First-principles data

Formula & Symmetry & Method & Remark & Mixing energy relative to In$_{3}$NP$_{2}$ and Al$_{3}$NP$_{2}$ in the Pm structure [meV per atom] \\
\hline
ordered Al$_{2.5}$In$_{0.5}$NP$_{2}$ & Pm, no. 6 & LDA & doubtful: it includes the strain energy of another functional's geometry & 21.99 \\